{"compound": "C₂₄H₂₀N₂O₆", "space_group": "P1̄, #2", "method": "r²SCAN+rVV10", "me* [m₀]": 18.00}
{"compound": "AlCo₂SbTa₂", "space_group": "I4̄2d, #122", "method": "r2SCAN meta-GGA", "B/G": 1.75, "longitudinal sound velocity vL [km/s]": 5.53, "transverse acoustic velocity [km/s]": 3.15, "Debye sound velocity vD [km/s]": 3.50, "θD [K]": 410, "minimum lattice thermal conductivity [W m⁻¹ K⁻¹]": 1.0}
{"compound": "NbVAs", "space_group": "Pnma", "method": "r2SCAN meta-GGA", "average volume per atom [Å^3/atom]": 15}
{"compound": "InPdSn", "space_group": "F4̄3m, #216", "method": "r2SCAN meta-GGA", "calculated band gap [eV]": 0.0}